Calculated properties

According to r2SCAN, Zr2PtRuSi2 (space group Pmn21) (remark: without LO-TO splitting) has a top optical phonon of 384 cm-1.
According to PBEsol, Pb2Sn2Se2TeS (space group Cm) (remark: doubtful: this method may have relaxed the cell to another structure than the given one; without LO-TO splitting) has a top optical phonon of 169 cm-1.
At the r2SCAN+D3(BJ) level, SrBi2O4 (space group C2/m) (-1.5% biaxial strain in the (100) plane) (remark: without LO-TO splitting) shows a top optical phonon of 675 cm-1.
At the PBEsol level, KAgSnF6 (space group P312) (remark: without LO-TO splitting) shows a top optical phonon of 534 cm-1.
According to r2SCAN, Ga2AlPAs2 (space group I-4m2) (at 2 GPa) (remark: without LO-TO splitting) has a top optical phonon of 406 cm-1.
According to r2SCAN, In2Al2NAs3 (space group Amm2) (remark: without LO-TO splitting) has a top optical phonon of 597 cm-1.
According to r2SCAN, Ga2AlBP4 (space group R3m) (remark: without LO-TO splitting) has a top optical phonon of 725 cm-1.
At the PET-MAD-S 1.6 (machine-learned potential) level, Hg2Zn4TeSSe4 (space group C2) (+3.6% shear strain between [100] and [010]) (remark: without LO-TO splitting) shows a top optical phonon of 284 cm-1.
According to PBEsol+SOC, LaYCuZn (space group F-43m) (on the lattice of LaYAgZn) (remark: without LO-TO splitting) has a top optical phonon of 123 cm-1.
At the PET-MAD-S 1.6 (machine-learned potential) level, Cu2ZnSnO4 (space group C2/m) (remark: without LO-TO splitting) shows a top optical phonon of 666 cm-1.
At the PBEsol level, Ba2ScO3F (space group P4/nmm) (-0.8% uniaxial strain along [001]) (remark: without LO-TO splitting) shows a top optical phonon of 594 cm-1.
According to PBEsol, Ge3TiO8 (space group P2/m) (remark: without LO-TO splitting) has a top optical phonon of 809 cm-1.
At the PBEsol level, MgCdGe2P4 (space group I-4) (remark: without LO-TO splitting) shows a top optical phonon of 380 cm-1.
At the PBEsol level, CaIr2SiPb (space group I4mm) (on the lattice of CaIr2SiGe) (remark: without LO-TO splitting) shows a top optical phonon of 484 cm-1.
At the rVV10 level, ZrTaSnS6 (space group P3m1) (on the lattice of ZrTaSnSe6) (remark: without LO-TO splitting) shows a top optical phonon of 321 cm-1.
According to SevenNet-0 (machine-learned potential), Ru4NiPd3P4 (space group P-43m) (remark: without LO-TO splitting) has a top optical phonon of 347 cm-1.